DFT results

Crystal & Symmetry & Case & Method & Remark & Result \\
\hline
Sm3AuO6 & #2 & p-type conduction & HSE06 & - & thermopower at 600 K for a doping level of 1e+18 cm⁻³ 753 μV/K; thermopower at 600 K for a doping level of 1e+19 cm⁻³ 555 μV/K; thermopower at 600 K for a doping level of 1e+20 cm⁻³ 359 μV/K; thermopower at 600 K for a doping level of 1e+21 cm⁻³ 178 μV/K \\
tellurium dioxide & #26 & conduction electrons & HSE06 + spin-orbit coupling & - & thermopower at 600 K for a doping level of 1e+18 cm⁻³ -695 μV/K; thermopower at 600 K for a doping level of 1e+19 cm⁻³ -497 μV/K; thermopower at 600 K for a doping level of 1e+20 cm⁻³ -303 μV/K; thermopower at 600 K for a doping level of 1e+21 cm⁻³ -130 μV/K \\
Zr3Pd4Bi4 & I-42m & electrons & r2SCAN + spin-orbit coupling & The undoped crystal's own electrons and holes change the coefficient by 10 μV/K or more up to 10¹⁸ per cm³ at 600 K and up to 10¹⁹ at 900 K, and the second set's often at heavier doping and lower temperature too. Those values hang on the gap, and on giving electrons and holes the same relaxation time. HSE06 gives these bands a gap of 0.54 eV & thermopower at 600 K for a doping level of 1e+18 cm⁻³ -288 μV/K; thermopower at 600 K for a doping level of 1e+19 cm⁻³ -310 μV/K; thermopower at 600 K for a doping level of 1e+20 cm⁻³ -182 μV/K; thermopower at 600 K for a doping level of 1e+21 cm⁻³ -102 μV/K \\
columbite-type MgV2O6 & Pbcn & holes & HSE06 + spin-orbit coupling & - & thermopower at 600 K for a doping level of 1e+18 cm⁻³ 738 μV/K; thermopower at 600 K for a doping level of 1e+19 cm⁻³ 540 μV/K; thermopower at 600 K for a doping level of 1e+20 cm⁻³ 343 μV/K; thermopower at 600 K for a doping level of 1e+21 cm⁻³ 162 μV/K \\
Sr2InAlS5 & #36 & p-type conduction & r2SCAN + spin-orbit coupling & - & thermopower at 600 K for a doping level of 1e+18 cm⁻³ 748 μV/K; thermopower at 600 K for a doping level of 1e+19 cm⁻³ 550 μV/K; thermopower at 600 K for a doping level of 1e+20 cm⁻³ 355 μV/K; thermopower at 600 K for a doping level of 1e+21 cm⁻³ 178 μV/K \\
ZnSO4 & Pnma & electrons & HSE06 + spin-orbit coupling & - & thermopower at 600 K for a doping level of 1e+18 cm⁻³ -486 μV/K; thermopower at 600 K for a doping level of 1e+19 cm⁻³ -291 μV/K; thermopower at 600 K for a doping level of 1e+20 cm⁻³ -118 μV/K \\
CaSn2S3 & I4/mmm & holes & HSE06 + spin-orbit coupling & - & thermopower at 600 K for a doping level of 1e+18 cm⁻³ 383 μV/K; thermopower at 600 K for a doping level of 1e+19 cm⁻³ 282 μV/K; thermopower at 600 K for a doping level of 1e+20 cm⁻³ 117 μV/K \\
C6H12Li2O12S2 & #2 & p-type conduction & HSE06 + spin-orbit coupling & The holes are so heavy that they may hop rather than move in bands, which the calculation assumes & thermopower at 600 K for a doping level of 1e+18 cm⁻³ 760 μV/K; thermopower at 600 K for a doping level of 1e+19 cm⁻³ 561 μV/K; thermopower at 600 K for a doping level of 1e+20 cm⁻³ 362 μV/K; thermopower at 600 K for a doping level of 1e+21 cm⁻³ 151 μV/K \\
SrYAgTe2Se & Cmcm & holes & HSE06 + spin-orbit coupling & - & thermopower at 600 K for a doping level of 1e+18 cm⁻³ 538 μV/K; thermopower at 600 K for a doping level of 1e+19 cm⁻³ 344 μV/K; thermopower at 600 K for a doping level of 1e+20 cm⁻³ 171 μV/K; thermopower at 600 K for a doping level of 1e+21 cm⁻³ 51 μV/K \\
cubic cesium lead trifluoride & - & conduction electrons & r2SCAN + spin-orbit coupling & - & thermopower at 600 K for a doping level of 1e+18 cm⁻³ -465 μV/K; thermopower at 600 K for a doping level of 1e+19 cm⁻³ -271 μV/K; thermopower at 600 K for a doping level of 1e+20 cm⁻³ -108 μV/K \\
Na3SnSi3O9F & #12 & p-type conduction & HSE06 + spin-orbit coupling & The holes are so heavy that they may hop rather than move in bands, which the calculation assumes & thermopower at 600 K for a doping level of 1e+18 cm⁻³ 748 μV/K; thermopower at 600 K for a doping level of 1e+19 cm⁻³ 550 μV/K; thermopower at 600 K for a doping level of 1e+20 cm⁻³ 351 μV/K; thermopower at 600 K for a doping level of 1e+21 cm⁻³ 152 μV/K \\
PbCdOCl2 & #14 & conduction electrons & r2SCAN + spin-orbit coupling & - & thermopower at 600 K for a doping level of 1e+18 cm⁻³ -691 μV/K; thermopower at 600 K for a doping level of 1e+19 cm⁻³ -493 μV/K; thermopower at 600 K for a doping level of 1e+20 cm⁻³ -299 μV/K; thermopower at 600 K for a doping level of 1e+21 cm⁻³ -120 μV/K \\
Mg3Hf2ZrN6 & C2/m & holes & HSE06 + spin-orbit coupling & - & thermopower at 600 K for a doping level of 1e+18 cm⁻³ 687 μV/K; thermopower at 600 K for a doping level of 1e+19 cm⁻³ 490 μV/K; thermopower at 600 K for a doping level of 1e+20 cm⁻³ 300 μV/K; thermopower at 600 K for a doping level of 1e+21 cm⁻³ 133 μV/K \\
K2C2O4·H2O & #15 & conduction electrons & HSE06 + spin-orbit coupling & The electrons are so heavy that they may hop rather than move in bands, which the calculation assumes & thermopower at 600 K for a doping level of 1e+18 cm⁻³ -774 μV/K; thermopower at 600 K for a doping level of 1e+19 cm⁻³ -576 μV/K; thermopower at 600 K for a doping level of 1e+20 cm⁻³ -377 μV/K; thermopower at 600 K for a doping level of 1e+21 cm⁻³ -173 μV/K \\
orthorhombic silver sulphate & - & p-type conduction & r2SCAN + spin-orbit coupling & - & thermopower at 600 K for a doping level of 1e+18 cm⁻³ 773 μV/K; thermopower at 600 K for a doping level of 1e+19 cm⁻³ 575 μV/K; thermopower at 600 K for a doping level of 1e+20 cm⁻³ 377 μV/K; thermopower at 600 K for a doping level of 1e+21 cm⁻³ 184 μV/K \\
Cu2MgSnS4 & I-42m & electrons & HSE06 + spin-orbit coupling & - & thermopower at 600 K for a doping level of 1e+18 cm⁻³ -393 μV/K; thermopower at 600 K for a doping level of 1e+19 cm⁻³ -205 μV/K; thermopower at 600 K for a doping level of 1e+20 cm⁻³ -72 μV/K \\
Re2SbO6 & #15 & conduction electrons & r2SCAN + spin-orbit coupling & The undoped crystal's own electrons and holes change the coefficient by 10 μV/K or more up to 10²¹ per cm³ at 300 K, up to 10²¹ at 600 K and up to 10²¹ at 900 K, and the second set's often at heavier doping and lower temperature too. Those values hang on the overlap, and on giving electrons and holes the same relaxation time. r2SCAN can close a real gap. HSE06 gives these bands no gap & thermopower at 600 K for a doping level of 1e+18 cm⁻³ -14 μV/K; thermopower at 600 K for a doping level of 1e+19 cm⁻³ -13 μV/K; thermopower at 600 K for a doping level of 1e+20 cm⁻³ -13 μV/K; thermopower at 600 K for a doping level of 1e+21 cm⁻³ -3 μV/K \\
LiLa4CuO8 & #65 & p-type conduction & r2SCAN + spin-orbit coupling & The undoped crystal's own electrons and holes change the coefficient by 10 μV/K or more up to 10¹⁹ per cm³ at 900 K, and the second set's often at heavier doping and lower temperature too. Those values hang on the gap, and on giving electrons and holes the same relaxation time. r2SCAN usually makes a gap too narrow. HSE06 gives these bands a gap of 2.64 eV & thermopower at 600 K for a doping level of 1e+18 cm⁻³ 735 μV/K; thermopower at 600 K for a doping level of 1e+19 cm⁻³ 537 μV/K; thermopower at 600 K for a doping level of 1e+20 cm⁻³ 338 μV/K; thermopower at 600 K for a doping level of 1e+21 cm⁻³ 142 μV/K \\
LaAl(BO3)2 & #148 & conduction electrons & HSE06 + spin-orbit coupling & - & thermopower at 600 K for a doping level of 1e+18 cm⁻³ -798 μV/K; thermopower at 600 K for a doping level of 1e+19 cm⁻³ -599 μV/K; thermopower at 600 K for a doping level of 1e+20 cm⁻³ -401 μV/K; thermopower at 600 K for a doping level of 1e+21 cm⁻³ -206 μV/K \\
CdPd3O4 & #223 & conduction electrons & r2SCAN + spin-orbit coupling & The undoped crystal's own electrons and holes change the coefficient by 10 μV/K or more up to 10²¹ per cm³ at 300 K, up to 10²¹ at 600 K and up to 10²¹ at 900 K, and the second set's often at heavier doping and lower temperature too. Those values, of which some even have their sign reversed, hang on the overlap, and on giving electrons and holes the same relaxation time. r2SCAN can close a real gap & thermopower at 600 K for a doping level of 1e+18 cm⁻³ 17 μV/K; thermopower at 600 K for a doping level of 1e+19 cm⁻³ 16 μV/K; thermopower at 600 K for a doping level of 1e+20 cm⁻³ 5 μV/K; thermopower at 600 K for a doping level of 1e+21 cm⁻³ -56 μV/K \\
Na5Zr2F13 & #12 & p-type conduction & r2SCAN + spin-orbit coupling & The holes are so heavy that they may hop rather than move in bands, which the calculation assumes & thermopower at 600 K for a doping level of 1e+18 cm⁻³ 827 μV/K; thermopower at 600 K for a doping level of 1e+19 cm⁻³ 629 μV/K; thermopower at 600 K for a doping level of 1e+20 cm⁻³ 430 μV/K; thermopower at 600 K for a doping level of 1e+21 cm⁻³ 230 μV/K \\
NaCl-type samarium bismuthide & - & conduction electrons & HSE06 & - & thermopower at 600 K for a doping level of 1e+18 cm⁻³ -8 μV/K; thermopower at 600 K for a doping level of 1e+19 cm⁻³ -8 μV/K; thermopower at 600 K for a doping level of 1e+20 cm⁻³ -9 μV/K; thermopower at 600 K for a doping level of 1e+21 cm⁻³ -16 μV/K \\
AgB4O6F & C2 & holes & r2SCAN + spin-orbit coupling & The holes are so heavy that they may hop rather than move in bands, which the calculation assumes & thermopower at 600 K for a doping level of 1e+18 cm⁻³ 838 μV/K; thermopower at 600 K for a doping level of 1e+19 cm⁻³ 640 μV/K; thermopower at 600 K for a doping level of 1e+20 cm⁻³ 441 μV/K; thermopower at 600 K for a doping level of 1e+21 cm⁻³ 239 μV/K \\
MgBeS2 & #8 & conduction electrons & HSE06 + spin-orbit coupling & - & thermopower at 600 K for a doping level of 1e+18 cm⁻³ -586 μV/K; thermopower at 600 K for a doping level of 1e+19 cm⁻³ -389 μV/K; thermopower at 600 K for a doping level of 1e+20 cm⁻³ -199 μV/K; thermopower at 600 K for a doping level of 1e+21 cm⁻³ -58 μV/K \\